SnPt₄Sr₂As₃ in P-4m2, No. 115 by DFT-r2SCAN => CIELAB lightness L* 74, CIELAB a* -1, CIELAB b* 10, CIELAB chroma C* 10
RhAl8 in I4/mmm by DFT-r2SCAN => CIELAB lightness L* 89, CIELAB a* 2, CIELAB b* 1, CIELAB chroma C* 2
InPt₂Pr₂ in P4/mbm, No. 127 by DFT-r2SCAN => CIELAB lightness L* 75, CIELAB a* 3, CIELAB b* 1, CIELAB chroma C* 3
Pd₆La₂Si in P-3m1, No. 164 by DFT-r2SCAN => CIELAB lightness L* 77, CIELAB a* -1, CIELAB b* 5, CIELAB chroma C* 5
beta-CuSe by r2SCAN+rVV10 => CIELAB lightness L* 67, CIELAB a* -6, CIELAB b* 6, CIELAB chroma C* 8
Pd12Cu3In in P4/mmm by DFT-r2SCAN => CIELAB lightness L* 85, CIELAB a* 1, CIELAB b* 3, CIELAB chroma C* 3
In₆IrBa in P4/mmm, No. 123 by DFT-r2SCAN => CIELAB lightness L* 79, CIELAB a* 1, CIELAB b* -4, CIELAB chroma C* 4
PtPd in I4₁/amd, No. 141 by DFT-r2SCAN => CIELAB lightness L* 88, CIELAB a* 1, CIELAB b* 5, CIELAB chroma C* 5
Ga₄In₂La₃ in C2/m, No. 12 by DFT-r2SCAN => CIELAB lightness L* 73, CIELAB a* 1, CIELAB b* -2, CIELAB chroma C* 2
Os₄TaTi₅ in P4/mmm, No. 123 by DFT-r2SCAN => CIELAB lightness L* 79, CIELAB a* 0.00, CIELAB b* -4, CIELAB chroma C* 4
In₄PdIrSc₂ in Amm2, No. 38 by DFT-r2SCAN => CIELAB lightness L* 76, CIELAB a* 3, CIELAB b* 0.00, CIELAB chroma C* 3
Ag₆CuMg₅ in Immm, No. 71 by DFT-r2SCAN => CIELAB lightness L* 85, CIELAB a* 5, CIELAB b* -8, CIELAB chroma C* 9
Ca2Au3Al2 in Cmcm by DFT-r2SCAN => CIELAB lightness L* 77, CIELAB a* 3, CIELAB b* 4, CIELAB chroma C* 5
CdPd3O4 in Pm-3n by DFT-r2SCAN => CIELAB lightness L* 67, CIELAB a* 5, CIELAB b* 1, CIELAB chroma C* 5
Zn₅Hf₃ in Cmcm, No. 63 by DFT-r2SCAN => CIELAB lightness L* 77, CIELAB a* 5, CIELAB b* 7, CIELAB chroma C* 8
IrRhLaSi₂ in I-4m2, No. 119 by DFT-r2SCAN => CIELAB lightness L* 72, CIELAB a* 1, CIELAB b* 3, CIELAB chroma C* 3